Computed values

antiparallel bilayer of BN in Ab Ba stacking, stacking written from the bottom layer up, anion sites capitalized by r2SCAN+rVV10 (remark: not checked against measurements) -> VB maximum position w.r.t. the vacuum above the slab (at 0.95 of the Γ→K segment) -6.071 eV, wavefunction weight on layer 1 from the bottom at the valence band edge E_v 50 %, wavefunction weight on layer 2 from the bottom at the valence band edge E_v 50 %, conduction band minimum at M relative to the top vacuum level -0.977 eV, CBM weight on layer 1 from the bottom 50 %, CBM weight on layer 2 from the bottom 50 %
van der Waals stack of 4 MoS2 monolayers in AbA/CaC/BcB/CbC registry, stacking written from the bottom layer up, anion sites capitalized by HSE06 on r2SCAN+rVV10 geometries (remark: not checked against measurements) -> valence-band maximum (VBM) at Γ vs. vacuum above the slab -5.739 eV, wavefunction weight on layer 1 from the bottom at the valence band edge E_v 18 %, wavefunction weight on layer 2 from the bottom at the valence band edge E_v 48 %, wavefunction weight on layer 3 from the bottom at the valence band edge E_v 29 %, wavefunction weight on layer 4 from the bottom at the valence band edge E_v 5 %, conduction band minimum at K relative to the top vacuum level -4.214 eV
AbA BcB-stacked Janus bilayer MoSSe (S-Mo-Se/Se-Mo-S), stacking written from the bottom layer up, anion sites capitalized by HSE06 on r2SCAN+rVV10 geometries (remark: not checked against measurements) -> valence-band maximum (VBM) at Γ vs. vacuum above the slab -6.311 eV, wavefunction weight on layer 1 from the bottom at the valence band edge E_v 46 %, wavefunction weight on layer 2 from the bottom at the valence band edge E_v 54 %, conduction band minimum at K relative to the top vacuum level -4.445 eV, CBM weight on layer 1 from the bottom 100 %, CBM weight on layer 2 from the bottom 0.00 %
1L-MoS2/1L-WS2/1L-MoS2 (AbA BaB AbA), atomic planes listed from the bottom, A/B/C for anions, layers strained to share one in-plane unit cell by optB86b-vdW (remark: not checked against measurements) -> valence band maximum with respect to the top-surface vacuum level -5.495 eV, conduction band minimum relative to the top vacuum level -4.390 eV
a 4-layer stack of H-MoTe2 in AbA BcB CaC AbA stacking, sites lettered from the bottom, anions in capitals by rev-vdW-DF2 (remark: not checked against measurements) -> valence band maximum with respect to the top-surface vacuum level -5.063 eV, conduction band minimum relative to the top vacuum level -4.248 eV
1L-In2S3 (α-In2Se3 type), relaxed from a polar start, fourfold metal below and sixfold above by DFT-LDA (remark: not checked against measurements; another form is lower than the polar one) -> valence band maximum with respect to the top-surface vacuum level -7.170 eV, conduction band minimum relative to the top vacuum level -6.032 eV
a bilayer of H-WSTe (S-W-Te from the bottom) on WSe2 in AbA BaB stacking, sites lettered from the bottom, anions in capitals, strained to a common lattice by HSE06 on r2SCAN+rVV10 geometries (remark: not checked against measurements) -> valence-band maximum (VBM) at Γ vs. vacuum above the slab -3.929 eV, wavefunction weight on layer 1 from the bottom at the valence band edge E_v 63 %, wavefunction weight on layer 2 from the bottom at the valence band edge E_v 37 %, CBM at 0.56 of Γ→K vs. vacuum (top surface) -2.853 eV, CBM weight on layer 1 from the bottom 2 %, CBM weight on layer 2 from the bottom 98 %
5-layer stack of WSe2 in AbA BaB CbC BaB AbA stacking, stacking written from the bottom layer up, anion sites capitalized by optB86b-vdW (remark: not checked against measurements) -> valence band maximum with respect to the top-surface vacuum level -5.069 eV, conduction band minimum relative to the top vacuum level -3.992 eV
R-type MoSe2 homobilayer with AbA BcB stacking, P_⊥ = 8 GPa, sites bottom → top, anions uppercase by rev-vdW-DF2 (remark: not checked against measurements) -> valence band maximum with respect to the top-surface vacuum level -4.898 eV, conduction band minimum relative to the top vacuum level -4.236 eV
bilayer of WSSe (S-W-Se from the bottom) on MoSSe (Se-Mo-S from the bottom) in AbA BcB stacking, atomic planes listed from the bottom, A/B/C for anions, layers strained to share one in-plane unit cell by rev-vdW-DF2 (remark: not checked against measurements) -> valence band maximum with respect to the top-surface vacuum level -4.814 eV, conduction band minimum relative to the top vacuum level -3.916 eV
R-type WS2 homobilayer with AbA BcB stacking, P_⊥ = 8 GPa, sites bottom → top, anions uppercase by HSE06 on r2SCAN+rVV10 geometries (remark: not checked against measurements) -> valence-band maximum (VBM) at Γ vs. vacuum above the slab -5.357 eV, wavefunction weight on layer 1 from the bottom at the valence band edge E_v 45 %, wavefunction weight on layer 2 from the bottom at the valence band edge E_v 55 %, conduction band minimum at K relative to the top vacuum level -4.039 eV, CBM weight on layer 1 from the bottom 100 %, CBM weight on layer 2 from the bottom 0.00 %
1L-WSe2/1L-MoSe2/1L-WSe2 (AbA BaB AbA), atomic planes listed from the bottom, A/B/C for anions, layers strained to share one in-plane unit cell by optB86b-vdW (remark: not checked against measurements) -> valence band maximum with respect to the top-surface vacuum level -5.168 eV, conduction band minimum relative to the top vacuum level -4.078 eV
single SnS2 sheet on a polar monolayer Ga2Se3 substrate of the α-In2Se3 structure type, (1×1)/(1×1) cell, lattice mismatch taken up by the polar layer, its dipole and fourfold-coordinated side facing SnS2 by rev-vdW-DF2 with spin-orbit coupling (remark: not checked against measurements; rough, as the gap is nearly or fully closed) -> VBM vs. upper vacuum level (at 0.24 of Γ→M) -5.466 eV, wavefunction weight on layer 1 from the bottom at the valence band edge E_v 100 %, wavefunction weight on layer 2 from the bottom at the valence band edge E_v 0.00 %, conduction band minimum at M relative to the top vacuum level -5.489 eV, CBM weight on layer 1 from the bottom 5 %, CBM weight on layer 2 from the bottom 95 %
antiparallel bilayer of WSi2N4 in AbBcBbA BaAcAaB stacking, stacking written from the bottom layer up, anion sites capitalized by optB86b-vdW (remark: not checked against measurements) -> valence band maximum with respect to the top-surface vacuum level -5.266 eV, conduction band minimum relative to the top vacuum level -3.233 eV
vdW heterobilayer with MoSe2 as the bottom layer and H-MoSTe as the top layer (S-Mo-Te, S at the interface) in AbA CbC registry, atomic planes listed from the bottom, A/B/C for anions, layers strained to share one in-plane unit cell by optB86b-vdW (remark: not checked against measurements) -> valence band maximum with respect to the top-surface vacuum level -3.895 eV, conduction band minimum relative to the top vacuum level -3.483 eV
R-type (parallel) bilayer InSe with the stacking sequence AbbA BccB, strain: +2% biaxial, stacking order: bottom → top, anions: uppercase by optB86b-vdW (remark: not checked against measurements) -> valence band maximum with respect to the top-surface vacuum level -5.734 eV, conduction band minimum relative to the top vacuum level -5.008 eV